DFT results

formula, space group, system, method, remark, result
bare NiAl(110), -, "surface Al atom (bonded to 6 Ni and 4 Al, and to I of the adsorbate; level with the adsorbate-free surface's top heavy atom; one of 2 alike) beside reacted TiI4 (split into I3Ti (on Ni) and I (on Al and Ni)), coverage 1.08 per nm²", r2SCAN on r2SCAN+rVV10 geometries, other products may be lower, "Bader charge of Al (ground state) 1.59 e; Bader charge of Al (with the core hole, counting its charge) 0.01 e"
"hydroxylated α-Al2O3(1-102), with 4.1 terminal OH and 4.1 bridging OH per nm²", -, surface Al atom (bonded to 6 O; 1.5 Å below the surface's top heavy atom; one of 5 alike), r2SCAN on r2SCAN+rVV10 geometries, -, "Bader charge of Al (ground state) 2.52 e; Bader charge of Al (with the core hole, counting its charge) 2.96 e"
bare (110) face of RuAl, -, "surface Al atom (bonded to 6 Ru and 2 Al, and to O of the adsorbate; 0.1 Å above the adsorbate-free surface's top heavy atom) beside intact adsorbed acetylacetone (enol), adsorption density 1.00 nm⁻²", r2SCAN on r2SCAN+rVV10 geometries, -, "Bader charge of Al (ground state) 1.90 e; Bader charge of Al (with the core hole, counting its charge) 0.63 e"
wurtzite AlN, P63mc, "Mo on Al's site, charge +3, atom: Al with 4 N at 1.86 to 2.02 Å, 3.2 Å from the defect", r2SCAN, -, Bader charge of Al (ground state) 2.40 e; change in the Bader charge of Al (from the perfect crystal) 0.00 e
clean Mo(110), -, "Al atom (bonded to 3 Cl, and to 2 Mo of the surface) of intact adsorbed AlCl3, adsorption density 0.89 nm⁻²", r2SCAN on r2SCAN+rVV10 geometries, "at best metastable, as a reacted form is lower", "Bader charge of Al (ground state) 1.91 e; Bader charge of Al (with the core hole, counting its charge) 1.29 e; adsorbate's gain of Bader electrons with the core hole (which overstates the charge transfer) 1.34"
"silanol-terminated SiO2 (α-cristobalite, (101) face) with 4.9 single ≡Si–OH sites per nm²", -, "Al atom (in C3H7AlO; bonded to O, and to 2 O of the surface) of the adsorbed product of the step O-AlMe(OiPr)* + H → O-Al(OiPr)* + CH4 (earlier: AlMe2(OiPr) monomer binds at O-H and loses Me as CH4), adsorption density 0.61 nm⁻²", r2SCAN on r2SCAN+rVV10 geometries, the product may have lower forms, "Bader charge of Al (ground state) 1.75 e; Bader charge of Al (with the core hole, counting its charge) 2.22 e; local spin moment of Al (ground state) 0.24 μB; local spin moment of Al (with the core hole) 0.35 μB; adsorbate's gain of Bader electrons with the core hole (which overstates the charge transfer) 0.33"
clean Al(111), -, "surface Al atom (bonded to 9 Al, and to W of the adsorbate; level with the adsorbate-free surface's top heavy atom; Al-Al 2.76 to 2.86 Å, Al-adsorbate W 2.55 Å) beside reacted WF6 (split into F5W (on Al) and F (on Al)), adsorption density 0.91 nm⁻²", r2SCAN on r2SCAN+rVV10 geometries, other products may be lower, "Bader charge of Al (ground state) 0.43 e; Bader charge of Al (with the core hole, counting its charge) -1.35 e"
zirconium nitride, Fm-3m, "Al diffusion by exchange with a vacancy, substitutional on the Zr site, paired with V_Zr", r2SCAN, -, Bader charge of Al (at the transition state) 2.43 e; magnetic moment of Al (at the transition state) 0.0 μB; relaxation volume (at the transition state) -0.1 Å³; shortest Al-N distance (at the transition state) 1.90 Å
tantalum, Im-3m, "substitutional Al solute on the Ta site at a coherent (112) twin boundary, after in-plane rigid-body translation from the ideal configuration", r2SCAN, -, Bader charge of Al (on the site nearest the fault plane) 0.02 e; distance from Al to its nearest atom (on the site nearest the fault plane) 2.841 Å; Bader charge of Al (far from the fault) -0.07 e; distance from Al to its nearest atom (far from the fault) 2.879 Å; relaxation volume (far from the fault) -2.1 Å³
tungsten, Pm-3n, "Al_W, lowest-energy inequivalent site", r2SCAN, -, Bader charge of Al 1.58 e; magnetic moment of Al 0.0 μB; relaxation volume -2.6 Å³; shortest Al-W distance 2.81 Å
tantalum diboride, P6/mmm, Al_Ta, r2SCAN, -, Bader charge of Al 2.45 e; magnetic moment of Al 0.0 μB; relaxation volume -2.0 Å³; shortest Al-B distance 2.40 Å; shortest Al-Ta distance 3.09 Å